compound  case  theory  remark  initial-state contribution to the O 1s binding energy shift from the average over O atoms in the defect-free film [eV]  initial-state O 1s core-level binding energy shift relative to the same atom in the defect-free structure [eV]
amorphous In-Zn oxide (In:Zn = 1:5)  O atom (bonded to 1 In and 3 Zn; 3.84 Å from the defect) at interstitial H (charge -1; as a hydroxyl; nearest metals Zn at 2.4 Å, Zn at 2.5 Å, Zn at 2.7 Å, Zn at 2.8 Å and Zn at 2.8 Å)  r²SCAN  not checked against measurements; a learned potential made the glass; it may ionize in a larger cell; metals trap two of the electrons, and in HSE06 such forms are almost never as stable as charge +1; without the cell's charged background, about 0.2 eV higher per unit of positive charge; with the core hole its sign may differ  -0.22  0.03
a-In-Ga-O (cation ratio In:Ga = 2:1)  O atom (bonded to 3 In; 3.72 Å from the defect) at interstitial H (charge -1; as H on metal; nearest metals Ga at 1.5 Å, In at 2.5 Å, Ga at 2.6 Å, Ga at 3.1 Å and In at 3.4 Å)  r²SCAN  not checked against measurements; a learned potential made the glass; usually not the lowest form at this charge; includes a lasting rearrangement of the glass; without the cell's charged background, about 0.2 eV higher per unit of positive charge; with the core hole its sign may differ  -0.47  -0.19
a-InGaZnO (In:Ga:Zn = 3:1:2)  O atom (bonded to 2 In and 1 Ga; 3.80 Å from the defect) at an O vacancy holding one H (charge -1; as H on metal; the missing O was bonded to 1 In and 3 Zn; nearest metals Zn at 1.7 Å, Zn at 1.9 Å, In at 2.0 Å, Zn at 2.1 Å and Zn at 3.3 Å)  r²SCAN  not checked against measurements; a learned potential made the glass; it may ionize in a larger cell; metals trap two of the electrons, and in HSE06 such forms are almost never as stable as charge +1; without the cell's charged background, about 0.2 eV higher per unit of positive charge; with the core hole its sign may differ  0.00  0.06
a-In-Ga-O (cation ratio In:Ga = 1:1)  O atom (bonded to 1 In and 2 Ga; 2.97 Å from the defect) at an O vacancy (charge 0; the missing O was bonded to 3 Ga; nearest metals Ga at 1.5 Å, Ga at 1.6 Å, Ga at 2.4 Å, In at 3.4 Å and Ga at 3.4 Å)  r²SCAN  not checked against measurements; a learned potential made the glass; with the core hole its sign may differ  -0.03  -0.13
a-InGaZnO (In:Ga:Zn = 3:2:1)  O atom (bonded to 3 In and 1 Zn; 2.53 Å from the defect) at an O vacancy holding two H (charge +2; as one H on metal and a hydroxyl; the missing O was bonded to 2 In and 1 Ga; nearest metals In at 2.0 Å, In at 2.1 Å, Ga at 2.8 Å, Ga at 3.0 Å and Ga at 3.4 Å)  r²SCAN  not checked against measurements; a learned potential made the glass; without the cell's charged background, about 0.2 eV higher per unit of positive charge; with the core hole its sign may differ  -0.04  0.21
a-InGaZnO (In:Ga:Zn = 4:1:1)  O atom (bonded to 2 In, 1 Ga and 1 Zn; 2.45 Å from the defect) at an O vacancy (charge +2; the missing O was bonded to 4 In; nearest metals In at 2.0 Å, In at 2.6 Å, In at 2.6 Å, In at 2.7 Å and In at 3.6 Å)  r²SCAN  not checked against measurements; a learned potential made the glass; includes a lasting rearrangement of the glass; without the cell's charged background, about 0.2 eV higher per unit of positive charge; with the core hole its sign may differ  0.34  0.41
a-InGaZnO (In:Ga:Zn = 2:1:2)  O atom (bonded to 1 In and 3 Zn; to 2 In and 1 Zn without the defect; 2.48 Å from the defect) at an O vacancy with one H 3.5 Å away (charge -1; as H on metal; the missing O was bonded to 2 In and 1 Zn; the metals nearest to the vacant site are In at 1.6 Å, Zn at 1.7 Å, Zn at 1.8 Å, In at 3.6 Å and Zn at 4.0 Å)  r²SCAN  not checked against measurements; a learned potential made the glass; metals trap two of the electrons, and in HSE06 such forms are almost never as stable as charge +1; without the cell's charged background, about 0.2 eV higher per unit of positive charge; with the core hole its sign may differ  -0.42  -0.19
a-InGaZnO (In:Ga:Zn = 2:1:3)  O atom (bonded to 1 In and 2 Zn; 3.26 Å from the defect) at an O vacancy holding one H (charge +1; as H on metal; the missing O was bonded to 1 Ga and 2 Zn; nearest metals Ga at 1.8 Å, Zn at 1.9 Å, Zn at 2.1 Å, Zn at 2.9 Å and Ga at 3.3 Å)  r²SCAN  not checked against measurements; a learned potential made the glass; without the cell's charged background, about 0.2 eV higher per unit of positive charge; with the core hole its sign may differ  -0.77  -0.09
InGaZnO4 with an amorphous structure  O atom (bonded to 2 In and 2 Zn; 3.50 Å from the defect) at an O vacancy (charge +2; the missing O was bonded to 1 In, 1 Ga and 2 Zn; nearest metals Zn at 1.9 Å, Ga at 2.0 Å, Zn at 2.4 Å, In at 2.5 Å and Ga at 3.2 Å)  r²SCAN  not checked against measurements; a learned potential made the glass; without the cell's charged background, about 0.2 eV higher per unit of positive charge; with the core hole its sign may differ  -0.51  -0.23
a-Ga-Zn-O (cation ratio Ga:Zn = 1:1)  O atom (bonded to 1 Ga and 3 Zn; 3.88 Å from the defect) at interstitial H (charge -1; as H on metal; nearest metals Zn at 1.7 Å, Zn at 1.7 Å, Ga at 2.6 Å, Ga at 3.0 Å and Zn at 3.4 Å)  r²SCAN  not checked against measurements; a learned potential made the glass; the structure isn't a minimum in HSE06; usually not the lowest form at this charge; without the cell's charged background, about 0.2 eV higher per unit of positive charge; with the core hole its sign may differ  0.13  -0.12
amorphous In-Zn oxide (In:Zn = 1:2)  O atom (of a hydroxyl; neighbours Zn at 2.02 Å (which has 4 O), In at 2.15 Å (6 O), In at 2.26 Å (6 O); H at 1.003 Å; 1.0 Å from the defect) at interstitial H (charge +1; as a hydroxyl; nearest metals Zn at 2.2 Å, Zn at 2.5 Å, In at 2.6 Å, In at 2.6 Å and In at 2.8 Å)  r²SCAN  not checked against measurements; a learned potential made the glass; without the cell's charged background, about 0.2 eV higher per unit of positive charge; with the core hole its sign may differ  0.49  1.55
a-In-Zn-O (cation ratio In:Zn = 1:1)  O atom (bonded to 2 In and 1 Zn; 3.62 Å from the defect) at an O vacancy holding one H (charge -1; as H on metal; the missing O was bonded to 3 In; nearest metals In at 2.1 Å, In at 2.2 Å, In at 2.3 Å, Zn at 3.1 Å and Zn at 3.2 Å)  r²SCAN  not checked against measurements; a learned potential made the glass; it may ionize in a larger cell; metals trap two of the electrons, and in HSE06 such forms are almost never as stable as charge +1; without the cell's charged background, about 0.2 eV higher per unit of positive charge; with the core hole its sign may differ  -0.29  -0.36